Simulation summary

1. Ta2Ru3In (P4/mmm): r²SCAN AU 0.11
2. BaCuTiSe3 (Cmcm): r²SCAN site-averaged Ti spin moment (incl. induced contributions) 1 μ_B
3. Sr5Co3F19 (Cc): r²SCAN+U total magnetic moment per atom 0.00 μB/atom
4. PtVTe2 (P21/c): r²SCAN+rVV10 principal component of the electric field gradient at the platinum site 13.7 ×10²¹ V/m², Pt quadrupolar asymmetry parameter ηQ 0.37, principal component of the electric field gradient at the vanadium site 1.82 ×10²¹ V/m²
5. CsNa8B21O36 (I-4), Ba substitutional on Cs, under the most favorable growth conditions for the defect: r²SCAN with HSE06 band edges defect formation enthalpy with the Fermi energy at midgap 0.55 eV
6. Nb2CoRh (P4/mmm): r²SCAN + spin-orbit coupling magnetocrystalline anisotropy energy per unit volume -0.18 MJ/m³, anisotropy energy E_ani -0.067 meV per magnetic atom
7. CuIrO4 (I41md): r²SCAN magnitude of the Ir spin magnetic moment with spin-orbit coupling 0.31 μ_B
8. SrCa3Si2 (Pmc21): r²SCAN + spin-orbit coupling (remark: The undoped crystal's own electrons and holes change the coefficient by 10 μV/K or more up to 10¹⁸ per cm³ at 600 K and up to 10¹⁹ at 900 K, and the second set's often at heavier doping and lower temperature too. Those values, of which some even have their sign reversed, hang on the gap, and on giving electrons and holes the same relaxation time. r2SCAN usually makes a gap too narrow. HSE06 gives these bands a gap of 0.81 eV) intrinsic Seebeck coefficient at 300 K with DOS scattering -1013 uV/K
9. SnO(SeO3) (Ima2), for T = 300 K: r²SCAN κ_lat (a axis) 3.6 W m-1 K-1, κL,b 1.4 W m-1 K-1, lattice thermal conductivity along the c axis 2.5 W m-1 K-1
10. Sr3Au4Al4 (I-43m): r²SCAN magnitude of e²qQ/h at the Au site 282 MHz, Au NQR frequency ν_NQR (highest line) 141 MHz
11. PbSe(100)/CdTe(100): r²SCAN+rVV10 with HSE06 band edges (remark: this method missed its lab check) conduction band lineup (PbSe measured from CdTe) -0.52 eV
12. Rh5AuIn4 (P4/mmm): r²SCAN principal component of the electric field gradient at the gold site 1.19 ×10²¹ V/m², Au quadrupolar asymmetry parameter ηQ 0.00, magnitude of e²qQ/h at the Au site 15.7 MHz, Au NQR frequency ν_NQR (highest line) 7.86 MHz